{"compound": "ZrSeTe", "space_group": "C2/m", "system": "2D sheet, 1 ML", "method": "rev-vdW-DF2", "cleavage energy [J m⁻²]": 0.34}
{"compound": "CaPbHf₂O₆", "space_group": "Imm2", "method": "r²SCAN", "theoretical widest gap in the density of states around EF [eV]": 3.828, "theoretical HOMO-LUMO gap [eV]": 3.828}
{"compound": "Hg2Mg3STe2Se2", "space_group": "Pm", "method": "GGA-PBEsol", "formation energy from the elements [eV/atom]": -0.67}
{"compound": "TiWAl₆", "space_group": "C2/m", "system": "neutral Ti_Al center (next to 8 Al, 1 Ti and 3 W), supercell of 24 atoms", "method": "r²SCAN", "electronic density of states near the Fermi level (within about 0.4 eV) [states/eV per atom]": 0.385}
{"compound": "Y₂Pt₆Si", "space_group": "R3̄m", "system": "(0001)-oriented surface, 11.5 Å thick film", "method": "GGA-PBEsol", "remark": "doubtful", "workfunction [eV]": 5.00}
{"compound": "LaBi₃", "system": "(100)-oriented slab, t_film ≈ 9 Å, surface ∥ parent {110}_tet, Pb replacing the outermost Bi", "method": "v2-sregTM", "workfunction [eV]": 3.50}
{"compound": "GdMn₂Si₂", "space_group": "I4/mmm", "method": "GGA-PBEsol", "electronic density of states near the Fermi level (within about 0.4 eV) [states/eV per atom]": 0.651, "spin polarization P close to the Fermi level [%]": -7.84, "maximum atom-resolved spin moment [μB]": 6.766}
{"compound": "AgSn₂InTe₄", "space_group": "P2/m", "system": "neutral Sn_Te center (next to 1 Ag, 2 In and 3 Sn), supercell of 32 atoms", "method": "HISS", "electronic density of states near the Fermi level (within about 0.4 eV) [states/eV per atom]": 0.289}